Computed values

tetragonal MnCoFe2 (space group P4/mmm), [001] axis strained uniaxially by +1.5% by DFT-LDA => mean atomic volume 10 Å³/atom
rhombohedral CdSrPBr (space group R3m) by HSE06 hybrid DFT => theoretical minimum direct energy gap 2.032 eV
tetragonal Ba2CuInO3S (space group P4/nmm) by HSE06 hybrid DFT => energy at which optical absorption first reaches 10 per micrometre 3.841 eV, reflectance (589 nm) 15.08 %, n at 589 nm 2.266, k at 589 nm 0.077, n at 193 nm 2.334, k at 193 nm 0.688
tetragonal Ca3HfZrO7 (space group I4mm) by GW (G0W0@HSE06) => theoretical minimum direct energy gap 5.866 eV